Simulation summary

At the r2SCAN+rVV10 level, a surface Zr atom (bonded to 6 O, and to O of the adsorbate; 1.3 Å below the adsorbate-free surface's top heavy atom) beside intact adsorbed MeOH on clean monoclinic ZrO<sub>2</sub>(-111) surface (coverage 0.75 per nm²) shows a shortest Zr-O bond distance of 2.10 angstrom, a largest bond length d(Zr–O) of 2.22 angstrom and a Zr(surface)-O(adsorbate) bond distance of 2.26 angstrom.